* w-aluminium nitride, -4.5% biaxial strain in the (11-20) plane, other dimensions held: GW (G0W0 from PBE) calculated VBM–CBM gap 6.42 eV [experiment: unstrained AlN (2H, P63mc): band gap 6.2 eV (direct)]
* copper monobromide-IV (P4/nmm): GGA-PBE calculated VBM–CBM gap 0.90 eV [experiment: CuBr (γ, F-43m): band gap 2.91 eV (298 K, direct)]
* trigonal ordered Al0.5Ga0.5As (P-3m1): rVV10 density 4.101 g cm⁻³, mean nearest-neighbour distance 2.469 Å, lattice constant a 4.062 Å, unit cell dimension c 13.97 Å, Ga-site bond length averaged over the 4 nearest neighbours 2.541 Å
* orthorhombic Ba2TiSnO6 (Amm2), +1% uniaxial strain along [001]: r²SCAN average volume per atom 13.7 Å³/atom
* trigonal WCrN2 (P3m1), on the lattice of WMoN2: LDA net magnetic moment μ 0.41 μ_B/atom
* InAl3O6 (Cm), +1.6% biaxial strain in the (001) plane, other dimensions held: GGA-PBEsol CBM effective mass 0.31 mₑ
* PtNiSi2 (Pmc21): r²SCAN lattice constant a 3.444 Å, b-axis length 5.812 Å, unit cell dimension c 5.382 Å, density 9.556 g cm⁻³, mean nearest-neighbour distance 2.317 Å, shortest Si–neighbor distance in the first coordination shell 2.294 Å
* Al5PAs4 (I-4m2), on the lattice of Ga5PAs4: LAK (remark: doubtful) CBM effective mass 0.38 mₑ